First-principles data

Formula & Case & Method & Remark & Molecular adsorption energy (negative if bound) [eV] \\
\hline
a-SiO2 with a surface OH coverage of 4.1 per nm² & H2 adsorbed on a full inhibitor layer of 2,2,6,6-tetramethyl-3,5-heptanedione (enol) (bound by Hthd + OH* → C11H19O2* + H2O; 1.4 per nm²), 1.45 nm² supercell & r²SCAN+rVV10 & this method missed its lab check on layers' densities and losses; one patch of a glass that a learned potential made; the reference surface relaxed to a lower form; the slab has a lower form & -0.07 \\
a-HfO2 with a surface OH coverage of 6.7 per nm² & (2,4-dimethylpentadienyl)(ethylcyclopentadienyl)ruthenium adsorbed, 1.19 nm² supercell & optB88-vdW//r²SCAN+rVV10 & not checked against measurements; one patch of a glass that a learned potential made & -1.50 \\
clean W(110) & MoO2Cl2 adsorbed on a full inhibitor layer of butanethiol (bound by BuSH → C4H9* + S* + ½ H2; 2.7 per nm²), less one molecule per cell,, 1.48 nm² supercell & rev-vdW-DF2//r²SCAN+rVV10 & not checked against measurements & -3.58 \\
a-TiO2 with a surface OH coverage of 4.1 per nm² & HfCl4 adsorbed on a full inhibitor layer of trimethoxy(propyl)silane (bound by Si(nPr)(OMe)3 + H* → SiC5H13O2* + CH4O; 2.0 per nm²), less one molecule per cell,, 1.46 nm² supercell & r²SCAN+rVV10 & not checked against measurements; one patch of a glass that a learned potential made & -1.82 \\
amorphous Si3N4 with 4.3 NH2 and 4.3 NH per nm² & H2O adsorbed on a full inhibitor layer of benzenethiol (bound by PhSH + NH2* → C6H5S* + NH3; 3.4 per nm²), 1.16 nm² cell & ωB97M-V//r²SCAN+rVV10 & r2SCAN+rVV10 missed its lab check on layers' densities and losses; one patch of a glass that a learned potential made; the slab has a lower form & -0.25 \\
AlN(0001), with NH2 on three in four of the top Al atoms and NH3 on the rest & acetic acid adsorbed, 1.00 nm² cell & HSE06-D3(BJ)//r²SCAN+rVV10 & not checked against measurements; the polar slab has an unscreened field & -0.58 \\
bare Mo(110) & MoCl5 adsorbed on a full inhibitor layer of butanethiol (bound by BuSH → C4H9S* + ½ H2; 5.9 per nm²), less one molecule per cell,, 1.54 nm² cell & rev-vdW-DF2//r²SCAN+rVV10 & not checked against measurements; it binds more strongly between the inhibitors; the adsorbed precursor is ionized, so this holds only at about one per cell & -1.70 \\
OH-covered Cu2O(100) (5.6 bridging OH per nm²), a model for native Cu oxide & MoO2Br2 adsorbed, 1.43 nm² supercell & HSE06-D3(BJ)//r²SCAN+rVV10 & not checked against measurements; an electron probably moves on adsorption & -1.38 \\
monoclinic ZrO2(-111), hydroxylated (4.5 bridging OH per nm²) & Mo(C6H6)2 adsorbed, 1.33 nm² supercell & HSE06-D3(BJ)//r²SCAN+rVV10 & not checked against measurements; a structure isn't fully relaxed & -1.08 \\
bare Co(0001) & MoCl5 adsorbed, 0.84 nm² cell & rev-vdW-DF2//r²SCAN+rVV10 & this method missed its lab check on desorption; the adsorbed molecule has a nearly broken bond & -3.93 \\
amorphous-like RuO2 layer on Ru(0001) with 3.8 surface OH per nm² (modelling Ru's native oxide) & tricarbonyl(trimethylenemethane)ruthenium adsorbed on a full inhibitor layer of (dimethylamino)trimethylsilane (bound by SiMe3(NMe2) + H* → SiC3H9* + C2H7N; 2.5 per nm²), less one molecule per cell,, 1.57 nm² supercell & optB88-vdW//r²SCAN+rVV10 & not checked against measurements; its electronic state is in doubt; one patch of a glass that a learned potential made & -0.64 \\
a-Si2N2O (NH2: 1.7 nm⁻², OH: 3.4 nm⁻², NH: 3.4 nm⁻²) & MoO2Cl2 adsorbed on a full inhibitor layer of (dimethylamino)trimethylsilane (bound by SiMe3(NMe2) + H* → SiC3H9* + C2H7N; 2.5 per nm²), 1.18 nm² supercell & r²SCAN+rVV10 & not checked against measurements; one patch of a glass that a learned potential made; the slab has a lower form & -0.47 \\